r2SCAN+rVV10 gives a free-standing (-111) film of 6 cation layers cut from monoclinic (P21/c) Hf0.5Zr0.5O2 (Hf and Zr in alternate planes, bare, doped with 1 Ta for Hf and 1 N for O per 44 Å² cell, dopants in the middle layers) (remark: not checked against measurements) a mean effective coordination number of Ta of 6.2, a mean bond length of Ta of 2.053 Å, a mean Bader charge of Ta of 2.88 e, a mean number of cations bound to N of 4, a mean bond length of N of 2.160 Å and a mean Bader charge of N of -1.63 e.

r2SCAN+rVV10 predicts that a free-standing ZrO<sub>2</sub> slab (parent phase: monoclinic P21/c, orientation: (001), cation layers: 6) (2×1 cell, bare faces, 1 tantalum in place of zirconium and 1 nitrogen in place of oxygen per 54 Å² cell, dopants in the second cation layer) (remark: not checked against measurements) has a mean effective coordination number of Ta of 5.0, a mean bond length of Ta of 1.966 Å, a mean Bader charge of Ta of 2.82 e, a mean number of cations bound to N of 3, a mean bond length of N of 2.070 Å and a mean Bader charge of N of -1.59 e.